Simulation summary

DD-PBE0 on HSE06 geometries run on monoclinic HfO2 in P21/c, No. 14, Ta replacing Hf complexed with Y replacing Hf, charge -1, spin 1/2, about C1 symmetry, nucleus: O with 3 Hf at 2.11 to 2.28 Å and 1 Ta at 2.21 Å, 2.21 Å from the atom with the most spin (remark: the sign means little, as η is near 1) finished: e²qQ/h for ¹⁷O = -1.14 MHz
r2SCAN on HSE06 geometries run on alpha-Al2O3, Y replacing Al complexed with a native O interstitial, charge +2, spin 1, about C1 symmetry, nucleus: O with 3 Al at 1.90 to 2.17 Å, 1 O at 2.08 Å and 1 Y at 2.35 Å, 4.87 Å from the atom with the most spin finished: e²qQ/h for ¹⁷O = -7.25 MHz, site spin magnetisation (Voronoi-cell integration) = 0.511 electrons
DD-PBE0 on HSE06 geometries run on tetragonal HfSiO4 in I41/amd, No. 141, Ti replacing Hf, charge -1, spin 1/2, about D2d symmetry, nucleus: O with 1 Si at 1.63 Å and 2 Hf at 2.11 to 2.25 Å, 4.35 Å from the atom with the most spin, mean of 8 alike (remark: the sign means little, as η is near 1) finished: e²qQ/h for ¹⁷O = -2.84 MHz
r2SCAN on HSE06 geometries run on anatase TiO2 in I41/amd, No. 141, Cr replacing Ti, charge 0, spin 1, about C2v symmetry, nucleus: O with 3 Ti at 1.93 to 1.98 Å, 3.8 Å from the atom with the most spin, mean of 4 alike finished: e²qQ/h for ¹⁷O = -1.01 MHz, site spin magnetisation (Voronoi-cell integration) = -0.004 electrons
r2SCAN on HSE06 geometries run on cubic Y2O3, Sb replacing Y, charge +1, spin 1/2, on the Y site with 6 O at a mean 2.28 Å, about C3 symmetry, nucleus: O with 1 Sb at 2.12 Å and 3 Y at 2.32 to 2.40 Å, 2.12 Å from the atom with the most spin, mean of 3 alike (remark: this charge is never the stable one) finished: e²qQ/h for ¹⁷O = -4.48 MHz, site spin magnetisation (Voronoi-cell integration) = 0.079 electrons
r2SCAN on HSE06 geometries run on argutite (GeO2), As replacing Ge complexed with F replacing O, charge +1, spin 1/2, about Cs symmetry, nucleus: O with 2 Ge at 1.86 to 1.93 Å and 1 As at 1.90 Å, 1.9 Å from the atom with the most spin (remark: this charge is never the stable one) finished: e²qQ/h for ¹⁷O = 8.33 MHz, site spin magnetisation (Voronoi-cell integration) = 0.114 electrons
r2SCAN on HSE06 geometries run on ordered Hf0.5Zr0.5O2 in Pc, No. 7, N replacing O complexed with Sr replacing Hf, polar orthorhombic phase, Hf and Zr in alternate (001) planes, charge +2, spin 1/2, on the O site with 2 Hf and 1 Zr at a mean 2.11 Å, about C1 symmetry, nucleus: O with 1 N at 1.35 Å, 2 Hf at 2.35 Å and 2 Zr at 2.48 to 2.51 Å, 1.35 Å from the atom with the most spin finished: e²qQ/h for ¹⁷O = -11.5 MHz, site spin magnetisation (Voronoi-cell integration) = 0.167 electrons
PBEsol on HSE06 geometries run on monoclinic ZrO2 in P21/c, Ti on Zr's site next to a vacancy of O, charge -1, spin 1/2, on the O site with 3 Zr at a mean 2.09 Å, about C1 symmetry, nucleus: O with 3 Zr at 2.12 to 2.26 Å and 1 Ti at 2.18 Å, 2.18 Å from the atom with the most spin (remark: the sign means little, as η is near 1) finished: e²qQ/h for ¹⁷O = 0.69 MHz